{"compound": "Pt2CuSn2", "space_group": "P-3m1", "method": "r2SCAN+rVV10", "remark": "with spin-orbit coupling", "ΔE vs. competing phases [meV/atom]": 111}
{"compound": "Li2Ag4Te3", "space_group": "P2/c", "method": "r2SCAN+D4", "calculated density [g/cm³]": 6.47, "ΔE vs. competing phases [meV/atom]": 26}
{"compound": "Li3Ag5Si4P8", "space_group": "I-4c2", "method": "DFT-r2SCAN", "formation energy from the elements [eV per atom]": -0.26}
{"compound": "TiFeIrAl", "space_group": "F-43m", "system": "temperature: 300, bands: hse06, carriers: electrons, doping: 19", "method": "AMSET without the carriers' screening of phonons (r2SCAN's bands fitted to HSE06's, with spin-orbit coupling)", "AMSET-calculated electron mobility μe at 300 K [cm² V⁻¹ s⁻¹]": 181, "electron drift mobility along the second-best axis at T = 300 K from AMSET [cm² V⁻¹ s⁻¹]": 181, "POP share of the total electron scattering rate at 300 K (pure crystal) [%]": 92, "polar optical phonon scattering rate of electrons in the pure crystal at 300 K [per ps]": 10.7, "AMSET-calculated mobility at 300 K for an electron concentration of 10¹⁹ cm⁻³ [cm² V⁻¹ s⁻¹]": 114, "electrical conductivity at an electron concentration of 10¹⁹ cm⁻³ and 300 K (AMSET) [S/cm]": 183}
{"compound": "NbGaAl4", "space_group": "P6_322", "method": "DFT-r2SCAN", "calculated density [g/cm³]": 4.67, "cohesive energy Ec [eV per atom]": 4.14, "density of states at the Fermi level [per eV per atom]": 0.604}
{"compound": "Th3P4-type Th3As4", "method": "DFT-r2SCAN", "modulus of rigidity (G) [GPa]": 55, "Young's modulus E [GPa]": 140}
{"compound": "Pt2Mo-type MoNi2", "method": "DFT-r2SCAN", "atomic volume [Å^3/atom]": 12.0}
{"compound": "FLiBe", "space_group": "Cmcm", "method": "DFT-r2SCAN", "modulus of rigidity (G) [GPa]": 32, "Young's modulus E [GPa]": 83}
{"compound": "Mg3As2I12", "space_group": "P622", "method": "r2SCAN with independent particles and HSE06's gap", "Abbe's number": 8.6, "polarization anisotropy of the absorption onset [eV]": 0.02, "high-frequency dielectric constant ε∞ in the independent-particle approximation": 3.30, "theoretical maximum solar cell efficiency for a film 500 nm thick [%]": 0.7, "absorption coefficient at 589 nm [per μm]": 0.00}
{"compound": "FeGeSi", "space_group": "Cmce", "method": "DFT-r2SCAN", "calculated density [g/cm³]": 6.55, "ΔE vs. competing phases [meV/atom]": 183, "cohesive energy Ec [eV per atom]": 4.40}
{"compound": "ScMnCo4Al2", "space_group": "P4/mmm", "method": "DFT-PBEsol", "compression modulus [GPa]": 183}
{"compound": "InGaAlSb3", "space_group": "Imm2", "method": "r2SCAN+rVV10", "magnetic moment per atom [μB/atom]": 0.00}